amorphous SiO2 with 4.1 OH per nm², reaction Ru(tmm)(CO)3 → Ru(tmm)(CO)2* + CO (Ru(tmm)(CO)3 = tricarbonyl(trimethylenemethane)ruthenium) at a full inhibitor layer of trimethoxy(propyl)silane (bound by Si(nPr)(OMe)3 + H* → SiC5H13O2* + CH4O; 2.8 per nm²), less one molecule per cell,, 1.45 nm² cell, gas at 10 Pa; transition-state theory on optB88-vdW//r²SCAN+rVV10 (remark: not checked against measurements; an unconfirmed saddle; one patch of a glass that a learned potential made; the separated products may be too high; the slab has a lower form; with estimated vibrations); log10(r_net / s⁻¹) per site at 150 °C, competing reactions neglected -11.2; log10(r_net / s⁻¹) per site at 250 °C, competing reactions neglected -9.4; log10(r_net / s⁻¹) per site at 350 °C, competing reactions neglected -8.1